{"compound": "Ti2Ge2O7", "space_group": "#12", "method": "DFT-PBEsol", "density [g/cm³]": 4.500, "mean distance to the nearest neighbour [Å]": 1.826, "lattice constant a [Å]": 6.194, "lattice constant b [Å]": 8.199, "lattice constant c [Å]": 5.221, "β of the conventional cell [°]": 100.7}